## monoclinic HfO2 (P21/c), interstitial F, charge -1, no free-carrier scattering, 1e20 defects/cm³, axes a < b < c
PBEsol (partly with r2SCAN force constants) + T-matrix and Boltzmann transport results
remark: the same calculation in r2SCAN missed its lab check on dopants that give free carriers; the defect's scattering is probably a little low; the host's anharmonic force constants fit less well than usual
a-axis phonon thermal conductivity at 300 K: 10.6 W/(m·K)
κ$_{ph}$ (∥ b, T = 300 K): 12.2 W/(m·K)
lattice thermal conductivity κ$_L$ along c* at 300 K: 9.15 W/(m·K)

## beta-trisilicon tetranitride, As-on-N substitution, defect in charge state -2 on the 6h N site, As in off-site relaxation, free carriers not counted as phonon scatterers, directional average
r2SCAN + T-matrix and Boltzmann transport results
remark: this method missed its lab check on dopants that give free carriers; the defect's scattering is probably a little low; may not be converged in the phonon mesh; this method makes the pure crystal's conductivity far too high
κ$_L$ at 300 K with 1 × 10¹⁷ defects/cm³: 204 W/(m·K)
lattice thermal conductivity κ$_L$ (300 K, 1e18 defects/cm³): 195 W/(m·K)
lattice thermal conductivity at 300 K for a defect concentration of 1 × 10¹⁹ cm⁻³: 145 W/(m·K)
lattice heat conductivity for 1 × 10²⁰ defects per cubic centimetre at 300 K: 62.5 W/(m·K)

## c-indium sesquioxide, B-on-In substitution, In site with C2 point symmetry, q = +3, N$_{unpaired}$ = 1, off-site B, no scattering by free carriers
PBEsol (partly with r2SCAN force constants) + T-matrix and Boltzmann transport results
remark: the same calculation in r2SCAN missed its lab check on dopants that give free carriers; the defect's scattering is probably a little low; leaves out scattering by the defect's spin or reorientation; rough, as it's largely extrapolated to long waves; rough, as an atom is too loosely held to be harmonic
lattice part of the thermal conductivity at 300 K with 1 × 10²¹ defects per cm³: 4.30 W/(m·K)

## zinc-blende GaP (F-43m), Cr on Ga's site, charge -1, 4 unpaired electrons, no free-carrier scattering, 1e20 defects/cm³
r2SCAN + T-matrix and Boltzmann transport results
remark: this method missed its lab check on dopants that give free carriers; leaves out scattering by the defect's spin or reorientation; rough, as its electronic state depends on the k-points
κ$_{lat}$ at 300 K with the defects modeled as pure mass disorder: 95.4 W/(m·K)

## wurtzite GaN (P63mc), B on N's site, charge -1, 1 unpaired electron, no free-carrier scattering, 1e20 defects/cm³, averaged over directions
PBEsol (partly with r2SCAN force constants) + T-matrix and Boltzmann transport results
remark: the same calculation in r2SCAN missed its lab check on dopants that give free carriers; the defect's scattering is probably a little low; leaves out scattering by the defect's spin or reorientation; the change in the bonds probably reaches beyond the atoms calculated; from a small supercell, whose images affect the defect strongly
κ$_{lat}$ at 300 K with the defect modeled as a pure force-constant perturbation: 97.0 W/(m·K)

## wurtzite zinc monoxide, Mn-on-Zn substitution, neutral charge state, spin moment 5 μ$_B$, orientationally averaged
HSE06 (partly with r2SCAN force constants) + T-matrix and Boltzmann transport results
remark: the same calculation in r2SCAN missed its lab check; leaves out scattering by the defect's spin or reorientation
κ$_L$ at 300 K with 1 × 10¹⁷ defects/cm³: 54.1 W/(m·K)
lattice thermal conductivity κ$_L$ (300 K, 1e18 defects/cm³): 54.1 W/(m·K)
lattice thermal conductivity at 300 K for a defect concentration of 1 × 10¹⁹ cm⁻³: 54.0 W/(m·K)
lattice heat conductivity for 1 × 10²⁰ defects per cubic centimetre at 300 K: 52.6 W/(m·K)
lattice part of the thermal conductivity at 300 K with 1 × 10²¹ defects per cm³: 43.3 W/(m·K)

## zinc blende indium monoarsenide (#216), Cd-on-In substitution, -1 charge state, excluding phonon scattering by free carriers
r2SCAN + T-matrix and Boltzmann transport results
remark: this method missed its lab check on dopants that give free carriers; the defect's scattering is probably a little low; the host's gap nearly or wholly closes in this functional
κ$_L$ at 300 K with 1 × 10¹⁷ defects/cm³: 24.2 W/(m·K)
lattice thermal conductivity κ$_L$ (300 K, 1e18 defects/cm³): 24.1 W/(m·K)
lattice thermal conductivity at 300 K for a defect concentration of 1 × 10¹⁹ cm⁻³: 23.5 W/(m·K)
lattice heat conductivity for 1 × 10²⁰ defects per cubic centimetre at 300 K: 19.8 W/(m·K)
lattice part of the thermal conductivity at 300 K with 1 × 10²¹ defects per cm³: 12.5 W/(m·K)

## beta-Ga2O3 (C2/m), Si on O's site, threefold (two tetrahedral Ga neighbors) O site, neutral, Si relaxed off the site, averaged over directions
PBEsol (partly with r2SCAN force constants) + T-matrix and Boltzmann transport results
remark: the same calculation in r2SCAN missed its lab check
κ$_L$ at 300 K with 1 × 10¹⁷ defects/cm³: 17.0 W/(m·K)
lattice thermal conductivity κ$_L$ (300 K, 1e18 defects/cm³): 16.9 W/(m·K)
lattice thermal conductivity at 300 K for a defect concentration of 1 × 10¹⁹ cm⁻³: 16.4 W/(m·K)
lattice heat conductivity for 1 × 10²⁰ defects per cubic centimetre at 300 K: 13.1 W/(m·K)
lattice part of the thermal conductivity at 300 K with 1 × 10²¹ defects per cm³: 7.16 W/(m·K)

## c-boron monophosphide, C interstitial, defect conc. 1E20/cm³, charge 0
PBEsol (partly with r2SCAN force constants) + T-matrix and Boltzmann transport results
remark: the same calculation in r2SCAN missed its lab check; from a small supercell, whose images affect the defect strongly; the force constants are rough
lattice thermal conductivity at 300 K with defect scattering from force-constant changes only (defect mass neglected): 120 W/(m·K)

## zinc-blende GaSb (F-43m), Co on Ga's site, charge -1, 3 unpaired electrons, no free-carrier scattering, 1e20 defects/cm³
PBEsol (partly with r2SCAN force constants) + T-matrix and Boltzmann transport results
remark: the same calculation in r2SCAN missed its lab check on dopants that give free carriers; leaves out scattering by the defect's spin or reorientation; the host's gap nearly or wholly closes in this functional
κ$_{lat}$ at 300 K with the defects modeled as pure mass disorder: 29.7 W/(m·K)

## B1 magnesium monoxide, Bi-on-Mg substitution, 1×10²⁰ cm⁻³ of defects in the +3 charge state, neglecting phonon-carrier scattering
HSE06 (partly with r2SCAN force constants) + T-matrix and Boltzmann transport results
remark: the same calculation in r2SCAN missed its lab check on dopants that give free carriers; the defect's scattering is probably a little low
κ$_{lat}$ at 300 K with boundary scattering (L = 20 nm): 14.7 W/(m·K)
κ$_{lat}$ at 300 K with boundary scattering (L = 100 nm): 21.1 W/(m·K)
κ$_{lat}$ at 300 K with boundary scattering (L = 1000 nm): 26.4 W/(m·K)

## zinc-blende GeSi (F-43m), Ir on Ge's site, ordered model, neutral, 1 unpaired electron
r2SCAN + T-matrix and Boltzmann transport results
remark: this method missed its lab check; leaves out scattering by the defect's spin or reorientation; the real, disordered material conducts heat much less well
κ$_L$ at 300 K with 1 × 10¹⁷ defects/cm³: 125 W/(m·K)
lattice thermal conductivity κ$_L$ (300 K, 1e18 defects/cm³): 109 W/(m·K)
lattice thermal conductivity at 300 K for a defect concentration of 1 × 10¹⁹ cm⁻³: 72.7 W/(m·K)
lattice heat conductivity for 1 × 10²⁰ defects per cubic centimetre at 300 K: 31.0 W/(m·K)

## zinc blende ZnTe, Sb-on-Te substitution, 1×10²⁰ cm⁻³ of defects in the -1 charge state, neglecting phonon-carrier scattering
r2SCAN + T-matrix and Boltzmann transport results
remark: this method missed its lab check on dopants that give free carriers; the defect's scattering is probably a little low; the change in the bonds probably reaches beyond the atoms calculated
κ$_{lat}$ at 300 K with boundary scattering (L = 20 nm): 2.92 W/(m·K)
κ$_{lat}$ at 300 K with boundary scattering (L = 100 nm): 6.28 W/(m·K)
κ$_{lat}$ at 300 K with boundary scattering (L = 1000 nm): 12.3 W/(m·K)

## ZnInGaO4 (R3m), Er on Ga's site, ordered model, neutral, 1e20 defects/cm³
r2SCAN + T-matrix and Boltzmann transport results
remark: this method missed its lab check; the real, disordered material conducts heat much less well
κ$_{ph}$(300 K) along c: 15.0 W/(m·K)

## wurtzite aluminium nitride (#186), Ti-on-Al substitution, defect conc. 1E20/cm3, q = -1, 2 unpaired e⁻, excl. free-carrier scattering
PBEsol (partly with r2SCAN force constants) + T-matrix and Boltzmann transport results
remark: the same calculation in r2SCAN missed its lab check on dopants that give free carriers; the defect's scattering is probably a little low; leaves out scattering by the defect's spin or reorientation
κ$_{lat}$ perpendicular to c at 300 K: 149 W/(m·K)
κ$_{ph}$(300 K) along c: 134 W/(m·K)

## 4H-carborundum, Mn-on-C substitution, 4H, C(k) site, charge state +1, 2 unpaired electrons, off-center Mn resembling an interstitial-vacancy pair, free-carrier scattering neglected, defect concentration 1×10²⁰ cm⁻³, directionally averaged
PBEsol (partly with r2SCAN force constants) + T-matrix and Boltzmann transport results
remark: the same calculation in r2SCAN missed its lab check on dopants that give free carriers; leaves out scattering by the defect's spin or reorientation; from a small supercell, whose images affect the defect strongly
κ$_{lat}$ at 300 K with the defects modeled as pure mass disorder: 231 W/(m·K)